DFT results

## CrVO4-type PVO4 (Cmcm), neutral P-on-V antisite, 36-atom cell
EV93 results
remark: not the ground state
net spin magnetisation per cell: 10 μB
largest local spin magnetic moment μ_spin: 1.911 μB

## KCd2F5 (#71), oxygen substitutional on fluorine (3-fold site), site fraction 1/20
r2SCAN+D4 results
net spin magnetisation per cell: 1 μB
largest local spin magnetic moment μ_spin: 0.868 μB

## CaMg2S3 (P-3m1), neutral Mg interstitial, 24-atom cell
r2SCAN meta-GGA results
remark: doubtful: the moment doesn't fit the electron count, so bands are partly filled on this k-mesh
net spin magnetisation per cell: 1.778 μB
largest local spin magnetic moment μ_spin: 0.194 μB

## Ni8Al (#139), neutral nickel vacancy (next to 1 Al and 11 Ni), 27 atoms/cell
HISS results
net spin magnetisation per cell: 17.88 μB
largest local spin magnetic moment μ_spin: 0.964 μB

## orthorhombic SiSe2, lithium substitutional on silicon, site fraction 1/12
rVV10 results
remark: doubtful: the moment doesn't fit the electron count, so bands are partly filled on this k-mesh
net spin magnetisation per cell: 2.782 μB
largest local spin magnetic moment μ_spin: 0.256 μB

## Pb3O4 (#55), bismuth substitutional on lead (site 1 of 2), site fraction 1/12
r2SCAN meta-GGA results
net spin magnetisation per cell: 1 μB
largest local spin magnetic moment μ_spin: 0.166 μB

## Cd5HgTe6 (#1), manganese substitutional on cadmium (site 4 of 5), site fraction 1/10
r2SCAN meta-GGA results
net spin magnetisation per cell: 5 μB
largest local spin magnetic moment μ_spin: 4.531 μB

## lithium niobate-type ZnGeO3, sodium substitutional on zinc, site fraction 1/8
r2SCAN meta-GGA results
remark: doubtful: the moment doesn't fit the electron count, so bands are partly filled on this k-mesh
net spin magnetisation per cell: 0.838 μB
largest local spin magnetic moment μ_spin: 0.060 μB